First-principles data

optB88-vdW//rev-vdW-DF2 run on reaction Cu(hfac)(cod)* + H* → Cu(cod)* + Hhfac* on Al/Cu-terminated η2-CuAl(001) (axes b < c < a), Hhfac: hexafluoroacetylacetone (enol), cod: 1,5-cyclooctadiene, hfac: hexafluoroacetylacetonate (remark: the same calculation in rev-vdW-DF2 missed its lab check; an adsorbed state has a lower form, perhaps behind a barrier; a lower path, on which other bonds change too, may exist; the path's real top is probably higher; probably too high; only an estimate, as no saddle converged) finished: activation energy relative to the separately adsorbed reactants = 1.42 eV
optB88-vdW//rev-vdW-DF2 run on the reaction MoCl4* + SiCl3* → MoCl3* + SiCl4* on Si-terminated Mo5Si3(110) (remark: the same calculation in rev-vdW-DF2 missed its lab check; a bond is so stretched that an adsorbate may be little more than its pieces; close to its periodic image, so may depend on the cell's size; the barrier may be far too high, as the path may not begin at the reactant's lowest pose; the path's real top is probably higher; only an estimate, as no saddle converged) finished: activation energy relative to the separately adsorbed reactants = 1.93 eV
optB88-vdW//rev-vdW-DF2 run on elementary step NH3* + O* → NH2* + OH* on Ir(100) (remark: the same calculation in rev-vdW-DF2 missed its lab check; a lower minimum lies just before the saddle) finished: activation energy relative to the separately adsorbed reactants = 0.52 eV
r²SCAN+rVV10//rev-vdW-DF2 run on reaction MoCp(CO)2(NO)* + H* → Mo(CO)2(NO)* + CpH* on Mo(321) precovered with 10.8 H per nm², supercell area of 1.67 nm² (remark: the same calculation in rev-vdW-DF2 missed its lab check on clean surfaces' barriers; an adsorbed state may be short-lived; the layer rearranges into a higher form than its reference, and a lower one may exist; only an estimate, as no saddle converged; further bonds break past the saddle) finished: activation energy relative to the separately adsorbed reactants = 2.82 eV
rev-vdW-DF2 run on RuOF4* + Si* → RuOF3* + SiF* over Ru(0001) at an Si precoverage of 11.8 per nm², supercell area of 1.02 nm² (remark: this method missed its lab check on clean surfaces' barriers; the surface itself rearranges; an adsorbed state may be short-lived; it may split as it lands; the layer has a lower arrangement that the search missed; the barrier may be too high, as the path starts above the reactants' lowest state; the layer rearranges into a higher form than its reference, and a lower one may exist; only an estimate, as no saddle converged) finished: activation energy relative to the separately adsorbed reactants = 1.60 eV
RPBE//rev-vdW-DF2 run on the reaction ZrCp2Cl2* + SiCl3* → ZrCp2Cl* + SiCl4* on Si-terminated ZrSi2(021) (axes c < a < b) finished: activation energy relative to the separately adsorbed reactants = 1.45 eV
RPBE//rev-vdW-DF2 run on reaction Ta(N(CH3)2)5* + H* → Ta(N(CH3)2)4* + HN(CH3)2* on N-terminated ε-TaN(10-11) (remark: the barrier may be far too high, as the path may not begin at the reactant's lowest pose; only an estimate, as no saddle converged) finished: activation energy relative to the separately adsorbed reactants = 1.61 eV
RPBE//rev-vdW-DF2 run on reaction NH3* + O* → NH2* + OH* on the Al/Ru-terminated RuAl(110) surface (remark: the barrier may be too low, as DFT didn't follow the whole path) finished: activation energy relative to the separately adsorbed reactants = 1.16 eV
rev-vdW-DF2 run on surface reaction ZrI4* + AlCl3* → AlCl3I* + ZrI3* on Al-terminated D0_23-ZrAl3(110) (remark: this method missed its lab check) finished: activation energy relative to the separately adsorbed reactants = 1.87 eV